hexagonal niobium molybdenum carbide (NbMoC2) [#194]
functional: DFT (PBE)
net magnetization: 0.0 μB per atom

rhombohedral KTaF6 (potassium hexafluorotantalate) [#148], spin-unpolarized
functional: r2SCAN meta-GGA
calculated minimum direct energy gap: 7.29 eV

tetragonal intermetallic Rb4Pb9 [#107]
functional: r2SCAN meta-GGA
net magnetization: 0.0 μB per atom

monoclinic MgBP3O10 [#5]
functional: HSE06 hybrid DFT
calculated energy gap: 6.9 eV

orthorhombic intermetallic ScMgTl [#65], (131) surface
functional: r2SCAN meta-GGA
surface energy γ: 0.9 J/m^2

Li3AgO2 [Ibam]
functional: r2SCAN meta-GGA
ρ_calc: 4.26 g/cm3
ΔE vs. competing phases: 86 meV/atom
cohesive energy: 3.68 eV atom⁻¹

orthorhombic LuO(OH) (lutetium oxyhydroxide) [#62]
functional: r2SCANh
ΔE vs. competing phases: -18 meV/atom

Li3BiO4 [P42/mnm]
functional: r2SCANh
average volume per atom: 10 Å3/atom